First-principles data

Formula	Symmetry	System	Method	Result	lab value
ordered ZnS0.25Se0.75	Cm	(001)-plane biaxial strain: -1.5%, cell clamped out of plane	GGA-PBEsol	calculated minimum vertical band gap 1.446 eV	-
CaMg2AsSb	P3m1	-	vdW-DF	calculated minimum vertical band gap 1.068 eV	-
CdPb2I6	C2/m	-	PBEsol+SOC	calculated minimum vertical band gap 1.872 eV	-
zinc diarsenide (ZnAs2)	I4122	-	M11	calculated minimum vertical band gap 6.059 eV	ZnAs2 (P21/c): band gap = 0.9 eV (298 K)
KMgCuS2	P2/c	at p = 1.5 GPa	GGA-PBEsol	calculated minimum vertical band gap 2.181 eV	-
K2NaInI4	P2/m	[010] axis strained uniaxially by +0.75%	DFT-LDA	calculated minimum vertical band gap 2.645 eV	-
Al7NP3As3	R3m	-	HISS	calculated minimum vertical band gap 1.394 eV; hole conductivity effective mass (directional harmonic mean) 0.360 m_0	-
LaCuSnS3	P21/m	under biaxial strain of +2% in the (001) plane	AM05	calculated minimum vertical band gap 1.593 eV	-
Cs2KInCl6	R-3	-	HSE	calculated minimum vertical band gap 5.117 eV	-
In2Ga5P3As4	R3m	on the lattice of In2Al5P3As4	GGA-PBEsol	calculated minimum vertical band gap 0.148 eV	-
ordered Sc0.25Ga0.5Al0.25N	P3m1	-	HSE	calculated minimum vertical band gap 3.714 eV	-
InAl3S4	P63mc	-	DD-RSH-CAM	calculated minimum vertical band gap 3.522 eV	-